DFT results

crystal & symmetry & system & method & remark & result \\
\hline
NiAu$_{3}$In & I4mm, No. 107 & (100) biaxial strain, ε = +2% & r2SCAN & - & DOS near E$_{F}$ (about ±0.2 eV) 0.507 states/eV per atom; energy relative to the unstrained structure 1.180 meV atom⁻¹; mean in-plane stress (negative in compression) 0.508 GPa \\
Al3SbO7 & R3m & - & evGW@r2SCAN & - & calculated minimum direct band gap 5.590 eV \\
Zr$_{5}$Ni$_{4}$Al & P4/m, No. 83 & +1.6% strain along [110], no Poisson relaxation & optPBE-vdW & - & calculated energy band gap 0.00 eV \\
Pd$_{8}$AuGe$_{2}$ & C2/m, No. 12 & (001) biaxial strain, ε = -1.5% & r2SCAN & - & cell volume per atom 15.2 Å³/atom \\
LuCo$_{3}$CuC & P6/mmm, No. 191 & - & MACE-MPA-0 (machine-learned potential) & without LO-TO splitting & highest phonon wavenumber at q = 0 (without LO–TO splitting) 557 cm^-1 \\
VCuTe$_{2}$ & P2$_{1}$/m, No. 11 & 90° spin-spiral state & LDA & - & largest on-site spin moment 1.326 μB; relative energy (FM start = 0) 3.112 meV per V atom \\
SiIBr$_{2}$ & C2/m, No. 12 & at the lattice parameters of GeIBr$_{2}$ & HSE06+D3 & - & mean NN distance 2.260 Å; ⟨d⟩ from the Si site to its 4 NNs 2.295 Å \\
SnGe$_{2}$Se$_{3}$ & P2$_{1}$/m, No. 11 & - & r2SCAN+rVV10 & - & a 6.001 Å; b lattice parameter 3.888 Å; lattice constant c 13.12 Å; density ρ 5.474 g/cm³; mean NN distance 2.573 Å; angle between the a and c axes of the conventional cell 96.97 ° \\